Simulation summary

1. MgSbSe2Br (C2/m), (010) surface, 7.9 Å film: DFT-r2SCAN electron affinity 3.98 eV
2. AgBr3 (silver bromide) (R-3m), (11-20) facet, 6.3 Å film: DFT-PBEsol electron affinity 5.50 eV
3. ZrSnPtS6 (zirconium tin platinum sulfide) (Cm), sheet, 2 layers: r²SCAN+rVV10 electron affinity 5.22 eV
4. RbKSb2S4 (C2), (100) surface, 7.6 Å film: DFT-PBEsol electron affinity 2.48 eV